formula & space group & system & functional & remark & result \\
\hline
deprotonation of [Co(C2H5O7P2)(H2O)3] to [Co(C2H4O7P2)(H2O)3]⁻ and H⁺ in aqueous solution & - & ligand, in any protonation state: 1-hydroxyethane-1,1-diphosphonate & PBE0-D3(BJ)/SMD//B3LYP-D4 with no outer waters and a literature proton hydration energy & the same calculation in ωB97M-V/SMD missed its lab check; the method's mean absolute error on like measurements is 4.1 log units; a ligand is largely a radical, so the oxidation state is only formal & dissociation constant (pKa, 25 °C) 2.6 \\
4H-SiC & - & substitutional scandium on the silicon site neighboring a carbon vacancy (Sc_Si–V_C), 4H polytype, charge 0, spin 1/2, on the hexagonal site of C and the quasi-cubic site of Si, about Cs symmetry, nucleus: Si with 3 C at 1.86 to 1.88 Å, with the most spin & r2SCAN on HSE06 geometries & the isotropic part lacks core polarization & ²⁹Si isotropic hf coupling (A_xx + A_yy + A_zz)/3 -248 MHz; b(²⁹Si) (A∥ = a + 2b) -42.0 MHz \\
hexagonal La2O3 & P-3m1 & substitutional yttrium on the lanthanum site neighboring the oxygen self-interstitial (Y_La–O_i), charge +2, at a 4-fold site of O, C1 symmetry & r²SCAN & the structure may be metastable in r2SCAN & 2nd-shortest O-O bond length at the defect 1.472 Å; length of the defect's shortest O-O bond 1.468 Å; total spin moment m_spin 0 μB \\
amorphous LaAlO3 network & - & reaction La-O + HCl → La-Cl + H-O of one molecule with one La-O bond, at one 2.6 Å bond picked for a low product, with the attacked La bonded to 7 O, and the leaving O to 4 La at angles of 97°, 113° and 126° to the bond, in the product & r2SCAN+rVV10 & a learned potential made the glass; other bonds change too; the molecule falls apart with no barrier & q_Bader(attacked La) 2.17 e; Bader effective charge of the departing O atom -1.37 e; QTAIM charge of the molecule's Cl atom -0.74 e; atoms-in-molecules (AIM) net charge of the transferred hydrogen 0.62 e \\
amorphous gallium zinc oxide with an atomic Ga:Zn ratio of 2:1 & - & Ga atom (bonded to 5 O at 1.91 to 1.97 Å), defect-free, quenched sample 4 & LAK on r2SCAN geometries & such values missed their lab check; a learned potential made the glass; the sign means little, as η is near 1 & C_Q(⁷¹Ga) -12.7 MHz \\
anatase TiO2:Sn (I41/amd) with Sn_Ti on 3.12% of Ti sites, 9.1×10²⁰ cm⁻³ & - & periodic array of neutral dopants, at the undoped r2SCAN lattice, no spin-orbit coupling & LAK on r2SCAN geometries & not checked against measurements & scattering potential of the dopant for conduction electrons (product of cell volume and r.m.s. matrix element, wave vector change 0.66 Å⁻¹, 0.12 eV from the band edge) 62 eV Å³ \\
a free-standing (100) film of 8 cation layers cut from tetragonal (P42/nmc) Hf0.5Zr0.5O2 & - & indexed on a 3.6 × 3.6 × 5.2 Å cell, Hf and Zr in alternate planes, with 3 NH3 taken up on each face per 37 Å² cell & r2SCAN on r2SCAN+rVV10 geometries & not checked against measurements; the bare film is only metastable & binding energy per adsorbed NH3 relative to the pristine film (negative for favorable binding) -1.039 eV \\
a single Zn adatom at an A step (with a square microfacet) of Ru(0001) & - & - & transition-state theory on PBEsol & the same calculation in r2SCAN+rVV10 missed its lab check on barriers & step-down hop rate per path at 25 °C 6.8e+08 s⁻¹; step-down hop rate per path at 100 °C 3.3e+09 s⁻¹; step-down hop rate per path at 250 °C 2e+10 s⁻¹; step-down hop rate per path at 400 °C 5.6e+10 s⁻¹ \\